{"formula": "Si(001)-(2×1), bare except at the reaction site", "case": "reaction CH2* → CH* + H* (decomposition of an adsorbed fragment; the group's H moves to a surface Si atom that is two bonds from its site) bridging the two atoms of one dimer (Si and Si), surface supercell of 2.36 nm²", "xc": "HSE06-D3(BJ)//r2SCAN+rVV10", "remark": "r2SCAN+rVV10 missed its lab check on barriers", "reverse barrier height E_b,rev [eV]": 1.59}
{"formula": "atomic H on H-precovered Rh(111) (9.9 H/nm²)", "case": "A = 1.01 nm²", "xc": "optB88-vdW//rev-vdW-DF2", "remark": "the same calculation in rev-vdW-DF2 missed its lab check on clean surfaces", "energy of formation from H2(g) [eV]": -0.41, "ΔE_ads relative to the clean surface (positive = weaker adsorption) [eV]": 0.05}
{"formula": "amorphous In-Ga-O with In:Ga = 1:2", "case": "O atom (neighbours Ga at 1.81 Å (which has 4 O), In at 2.10 Å (6 O), In at 2.11 Å (6 O); 3.83 Å from the defect) at an O vacancy (charge +2; the missing O was bonded to 1 In and 2 Ga; nearest metals Ga at 1.8 Å, Ga at 2.2 Å, In at 2.7 Å, Ga at 3.5 Å and Ga at 3.5 Å), broadening = 1 eV, energy calibrated to expt. ZnO peak", "xc": "LAK with a full core hole on r2SCAN geometries", "remark": "such values missed their lab check; a learned potential made the glass; includes a lasting rearrangement of the glass", "O K-edge XANES onset energy at σ = 0.25 Mb [eV]": 532.03, "O K-edge XAS centroid (528–548 eV) [eV]": 538.47, "O K-edge XAS peak position (1st of 2 peaks) [eV]": 534.0, "E_peak (O K-edge XAS, 2nd of 2 peaks) [eV]": 538.3}
{"formula": "monoclinic HfO2", "sg": "#14", "case": "vanadium on the hafnium site, charge 0, spin 1/2, about C1 symmetry, nucleus: Hf with 7 O at 2.04 to 2.24 Å, 3.39 Å from the atom with the most spin", "xc": "PBEsol on HSE06 geometries", "spin-up minus spin-down electron count in the atom's Voronoi cell [electrons]": 0.004}
{"formula": "C", "sg": "Fd-3m", "case": "Bi on C's site, neutral, 1 unpaired electron, 1e20 defects/cm³", "xc": "r2SCAN + T-matrix and Boltzmann transport", "remark": "this method missed its lab check; leaves out scattering by the defect's spin or reorientation", "drop in κ_lat at T = 300 K [%]": 85, "1/κ_defective − 1/κ_pristine at 300 K [m K/kW]": 2.4}
{"formula": "orthorhombic (Pca2_1) HfO2(001) ferroelectric capacitor with Ru(0001) electrodes at zero bias", "case": "monodomain layer 8 cation planes thick, abrupt junctions, hcp Ru strained to be commensurate with it, P taken as the difference from cubic fluorite", "xc": "TASK on r2SCAN+rVV10 geometries", "remark": "not checked against measurements; the electrode is strained by up to 6.4%", "internal electric field along the film normal (positive along the polarization) [MV/cm]": 3.2}
{"formula": "ZnO", "case": "silver–sulfur defect pair (Ag_{Zn}–S_{O}), charge 0, spin 1/2, about C3v symmetry, nucleus: S with 3 Zn at 2.27 Å and 1 Ag at 2.32 Å, part of the defect, 2.32 Å from the atom with the most spin", "xc": "DD-PBE0 on HSE06 geometries", "remark": "the isotropic part lacks core polarization", "A_iso(³³S) [MHz]": 45.8, "uniaxial hyperfine constant (A∥ − a)/2 of sulfur-33 [MHz]": 33.0}
{"formula": "a-InGaZnO (In:Ga:Zn = 1:4:1)", "case": "Ga atom (bonded to 6 O; 4.00 Å from the defect) at interstitial H (charge -1; as a hydroxyl; nearest metals Ga at 2.4 Å, Ga at 2.6 Å, Zn at 2.7 Å, Ga at 2.8 Å and In at 3.0 Å)", "xc": "LAK on r2SCAN geometries", "remark": "such values missed their lab check; a learned potential made the glass; it may ionize in a larger cell; metals trap two of the electrons, and in HSE06 such forms are almost never as stable as charge +1", "⁷¹Ga quadrupole coupling C_Q (eQV_zz/h) [MHz]": 9.3}
{"formula": "amorphous In-Zn-O with In:Zn = 5:1", "case": "O atom (bonded to 4 In; 3.59 Å from the defect) at an O vacancy (charge +2; the missing O was bonded to 3 In; nearest metals In at 2.1 Å, In at 2.1 Å, In at 2.7 Å, Zn at 3.0 Å and In at 3.8 Å)", "xc": "LAK on r2SCAN geometries", "remark": "such values missed their lab check; a learned potential made the glass", "C_Q(¹⁷O) [MHz]": -1.86}
{"formula": "m-ZrO2", "case": "gold on the zirconium site, charge -1, atom: O with 3 Zr at 2.05 to 2.18 Å, 3.0 Å from the defect", "xc": "DFT (r2SCAN)", "net Bader charge on O in the ground state [e]": -1.30, "shift in the QTAIM atomic charge of O from its value in the defect-free crystal [e]": 0.06}
{"formula": "β-Ga2O3", "case": "nitrogen–zinc defect pair (N_{O}–Zn_{Ga}), charge 0, on the O site with 3 Ga at 1.84 to 1.94 Å and the Ga site with 4 O at 1.84 to 1.87 Å, atom: Zn with 3 O at 1.90 to 1.97 Å and 1 N at 2.00 Å, part of the defect", "xc": "PBEsol ΔSCF on r2SCAN geometries", "remark": "such values missed their lab check, which had only other elements", "Zn 2p binding energy minus that of zinc substituting for gallium in charge state -1 [eV]": 0.58}
{"formula": "α-cristobalite SiO2(101) with 4.9 single silanols per nm²", "case": "reaction O-Ni(acac)* + H2O → O-Ni(OH)* + Hacac (co-reactant's ligand exchange; following O-H* + Ni(acac)2 → O-Ni(acac)* + Hacac; the grafted Ni is bonded to one O and one OH of the surface), 1.63 nm² cell", "xc": "rev-vdW-DF2//r2SCAN+rVV10", "remark": "not checked against measurements; its electronic state is in doubt", "reaction energy excluding product desorption (separated reactants to adsorbed products) [eV]": 0.27, "product desorption energy [eV]": 1.13}
{"formula": "Mo on the Ni site at the Σ3 (111)[1-10] symmetric tilt grain boundary of CsCl-type NiAl", "case": "1.76 solute atoms/nm²", "xc": "r2SCAN + Landauer transport", "remark": "this method missed its lab check on pure metals' clean boundaries; may not be converged", "solute-induced increase in specific grain boundary resistance [fΩ m²]": 0.315, "resistance–area product (RA) [fΩ m²]": 1.01, "mean electron reflection probability [%]": 52.3, "G/A (Landauer) [×10¹⁵ S/m²]": 0.5154}
{"formula": "one H atom on free-standing monolayer 1H-MoS2 with O in place of one S of the upper face", "xc": "rev-vdW-DF2 on r2SCAN+rVV10 geometries", "remark": "r2SCAN+rVV10 missed the one such barrier measured; partly strain, at r2SCAN+rVV10's lattice constant", "relative energy ΔE at the permeation TS (vs. free atom) [eV]": 0.10, "transition-state energy for passing through the sheet, relative to ½ H2 [eV]": 2.52, "TS energy for passing through the layer relative to the pristine-layer adatom [eV]": 0.88}
{"formula": "Zn4 cluster adsorbed on monolayer MoTe2", "case": "most stable configuration found, no reaction with the surface", "xc": "HSE06+D3(BJ)//r2SCAN+rVV10", "remark": "the same calculation in r2SCAN+rVV10 missed its lab check", "cluster binding energy per atom vs. separated adatoms on the surface (positive = bound) [eV]": 0.08, "binding energy per atom relative to free atoms (positive = bound) [eV]": 0.55, "E_2 + E_2 − E_N (adsorbed clusters, N the total number of atoms) [eV]": 0.54}
{"formula": "zinc blende AlN co-doped with 8.33% B and 8.33% Gd on the cation sites", "case": "stress-free, Al40B4Gd4N48 SQS supercell, one configuration", "xc": "HSE06 on r2SCAN+rVV10 geometries", "remark": "not checked against measurements", "relative energy with respect to the wurtzite phase [meV per formula unit]": 55.2}
{"formula": "O-vacancy defect with NH added, near the a-Al2O3/a-InGaZnO4 heterointerface", "case": "d_int = 0.4 Å (in a-Al2O3, from interface #2)", "xc": "HISS", "remark": "one site in one model; includes a wider rearrangement of the stack; a lower state of another sort isn't counted; an unsure charge correction; a lower structure may be missing; the passivant doesn't stay bonded at the defect; not checked against measurements", "E_pass (N2 and H2 molecular references, < 0 if exothermic) at E_F = E_midgap of amorphous InGaZnO4 [eV]": -1.07, "ΔE for passivation by NH3 with H2 released, negative if exothermic, E_F at mid-gap of a-InGaZnO4 [eV]": 0.15}
{"formula": "a-HfO2/a-InGaZnO4 stack", "case": "Hf atom (bonded to 6 O at 2.03 to 2.22 Å; bonded to the added O; 0.6 Å into the amorphous HfO2 from the interface) at interstitial O (charge -2; 1.1 Å into the amorphous InGaZnO4 from the interface) in a stack", "xc": "hybrid DFT (HSE06)", "remark": "one small model of the interface; includes a wider rearrangement of the stack; atoms move off their sites", "net charge on Hf from ground-state IAO population analysis [e]": 1.54}
{"formula": "gaseous RuO(SiHCl2)F3", "xc": "ωB97X-D3(BJ)", "remark": "a species has a lower, rearranged form", "dipole moment μ [D]": 3.64}
{"formula": "Zn2SnO4 (P4122) with Ta on 12.5% of the Zn sites (3.1×10²¹ cm⁻³)", "case": "periodic array of neutral dopants, site beside 6 O, at the undoped r2SCAN lattice, site symmetry 1, no spin-orbit coupling", "xc": "DFT (r2SCAN)", "remark": "not checked against measurements; its carriers are neither clearly free nor bound", "energy shift of the top of the valence band on doping, with the cores of the host atoms lined up [eV]": -0.104, "remaining spectral weight at the top of the valence band [%]": 66, "Ta character at the top of the valence band [%]": 0.4, "exchange splitting of the valence band maximum (minority minus majority spin) [eV]": 0.012}
{"formula": "amorphous Hf2Si2O5N2", "case": "reaction Si-N + H2 → Si-H + H-N of one molecule with one Si-N bond, at one 1.68 Å bond picked as typical, with the attacked Si bonded to 2 O and 2 N, and the leaving N to 2 Si and 1 Hf at angles of 126° and 134° to the bond", "xc": "r2SCAN+rVV10", "remark": "a learned potential made the glass", "ΔE_ZPE (free gas + empty glass → pre-reactive complex) [eV]": 0.16}
{"formula": "GaN", "case": "boron–sulfur defect pair (B_{Ga}–S_{N}), most stable configuration of each charge state", "xc": "hybrid DFT (HSE06)", "remark": "not checked against measurements", "relaxation volume in charge state +1 with the Fermi level at the valence band maximum [Å³]": -0.1, "defect relaxation volume in charge state +1 at E_F = E_CBM [Å³]": 6.0, "rate of change of the formation energy with equibiaxial tensile strain in (001), charge +1, Fermi level at the top of the valence band [meV/%]": -38, "strain derivative of the defect formation energy for uniaxial stress along [100] (tensile strain positive), charge state +1, E_F at the VBM, minimum over defect orientations [meV/%]": -34, "max ∂E_form/∂ε for [100] uniaxial stress, tension positive, maximum taken over orientations, charge state q = +1, ε_F = VBM [meV/%]": 31}
{"formula": "the reaction N2H4* → 2 NH2* on Ru(10-15) precovered with 1.8 acac per nm²", "case": "1.69 nm² cell, acac: acetylacetonate", "xc": "harmonic transition-state theory on RPBE//rev-vdW-DF2", "log₁₀ of the forward rate constant k_f (s⁻¹) at 200 °C": 10.1, "log₁₀ of the forward rate constant k_f (s⁻¹) at 300 °C": 10.7, "log₁₀ of the forward rate constant k_f (s⁻¹) at 400 °C": 11.1, "log10 of the reverse rate coefficient in s⁻¹ per surface site at 300 °C, for unit coverages of the reacting species": -6.0}
{"formula": "H interstitial in amorphous In-Ge-O (In:Ge = 5:1)", "case": "E_F = E_CBM, μ = ½E(H2)", "xc": "hybrid DFT (HSE06)", "remark": "a learned potential made the glass; not checked against measurements", "σ of the defect formation energy E^f over all sampled sites for q = +1 [eV]": 0.29, "site-to-site standard deviation of the defect formation energy (q = -1, hydride only for q = -1) [eV]": 0.25}